At the rev-vdW-DF2//r2SCAN+rVV10 level, isopropoxodimethylaluminium adsorbed on a full inhibitor layer of bis(dimethylamino)dimethylsilane (bound by SiMe2(NMe2)2 + H* → SiC4H12N* + C2H7N; 2.1 per nm²) on amorphous SiO2 film surface with an areal OH density of 4.1/nm² (cell footprint 1.45 nm²) (remark: not checked against measurements; one patch of a glass that a learned potential made; the slab has a lower form) shows an energy of molecular adsorption, with negative values meaning bound of -1.24 eV.